Computed values

r²SCAN+U predicts that NiAu3O6 (space group P3_121, #152) has a shear modulus of 22 GPa and a Young's modulus of 59 GPa.
DFT (r2SCAN) gives Dy2MgCu2 (space group P4/mbm, #127) a shear modulus of 17 GPa and a Young's modulus of 48 GPa.
DFT (r2SCAN) gives Os4Al4Ge3 (space group P-4c2, #116) a shear modulus of 108 GPa and a Young's modulus of 275 GPa.
r²SCAN+rVV10 predicts that tin arsenide (space group Pnnm, #58) has a shear modulus of 20 GPa and a Young's modulus of 50 GPa.